DFT results

Q: What does HISS give for interstitial O near the interface of amorphous ZrO2 on amorphous Al2O3 (1.2 Å into the amorphous Al2O3 from interface 2, bonded to 1 Al + 1 O + 1 Zr at charge 0, bonded to 2 Al + 1 Zr at charge -2) (remark: one site in one model; shallow levels aren't counted; the defect moves or rebonds away from this site; its depth differs with its charge)?
A: The thermodynamically stable charge state with E$_{F}$ at the valence band maximum of amorphous ZrO$_{2}$ is 0.00 e and the equilibrium defect charge in the n-type limit, E$_{F}$ = E$_{C}$ of amorphous ZrO$_{2}$ is -2 e.